Simulation summary

We ran r2SCAN+rVV10 on a 4-atom In cluster on bare TiC(100) (lowest heaped or upright form) and found that its shortest In-In distance within the cluster is 2.99 Å, its shortest distance to a surface C atom is 2.26 Å, its net Bader charge on the cluster is 0.67 e, its net Hirshfeld spin moment on the cluster is 0.2 μB and its adhesion energy against the free cluster frozen in this shape (positive if bound) is 5.10 eV.